- VCr2Mn (I4/mmm): r2SCAN+SOC μ_orb of Mn (spins ∥ c) 0.010 Bohr magnetons, Mn orbital moment for magnetization along the a axis 0.009 Bohr magnetons
- Co2FeSi (P4/mmm): r2SCAN+SOC μ_orb of Co (spins ∥ c) 0.037 Bohr magnetons, μ_orb of Fe (spins ∥ c) 0.047 Bohr magnetons, μ_orb of Si (spins ∥ c) -0.003 Bohr magnetons, Co orbital moment for magnetization along the a axis 0.040 Bohr magnetons, Fe orbital moment for magnetization along the a axis 0.052 Bohr magnetons
- Mg3CoRh2Sn3 (P-62m): r2SCAN+SOC μ_orb of Co (spins ∥ c) 0.071 Bohr magnetons
- MgCrO3 (Pnma): r2SCAN+SOC μ_orb of Cr (spins ∥ c) -0.031 Bohr magnetons
- Rh5Pt6In (Cmmm): r2SCAN+SOC μ_orb of In (spins ∥ c) -0.001 Bohr magnetons, orbital magnetic moment of indium with spins along the b axis -0.002 Bohr magnetons
- Fe2PdPt4Cu (P4mm): r2SCAN+SOC μ_orb of Pd (spins ∥ c) 0.018 Bohr magnetons, Pd orbital moment for magnetization along the a axis -0.001 Bohr magnetons, Cu orbital moment for magnetization along the a axis -0.010 Bohr magnetons
- Y3FeGa3Sn2 (P-62m): r2SCAN+SOC μ_orb of Y (spins ∥ c) -0.005 Bohr magnetons, orbital magnetic moment of iron with spins along the b axis 0.049 Bohr magnetons
- Ni6Ir2Si (C2/m): r2SCAN+SOC Ir orbital moment for magnetization along [1 0 0.77] 0.037 Bohr magnetons, orbital magnetic moment of iridium with spins along the b axis 0.031 Bohr magnetons
- Ba4Fe2PtO10 (Cmce): r2SCAN+SOC Fe orbital moment for magnetization along the a axis 0.003 Bohr magnetons, μ_orb of Fe (spins ∥ c) 0.007 Bohr magnetons
- NiRhS4 (P21/c): r2SCAN+SOC orbital magnetic moment of rhodium with spins along the b axis 0.014 Bohr magnetons, Ni orbital moment for magnetization along [−0.20 0 1] 0.057 Bohr magnetons, Rh orbital moment for magnetization along [−0.20 0 1] 0.001 Bohr magnetons
- CrV3S6 (P6322): r2SCAN+SOC μ_orb of Cr (spins ∥ c) -0.015 Bohr magnetons, Cr orbital moment for magnetization along the a axis -0.012 Bohr magnetons
- Zr2CrFe3 (P63/mmc): r2SCAN+SOC μ_orb of Zr (spins ∥ c) -0.009 Bohr magnetons, μ_orb of Fe (spins ∥ c) 0.047 Bohr magnetons, Fe orbital moment for magnetization along the a axis 0.042 Bohr magnetons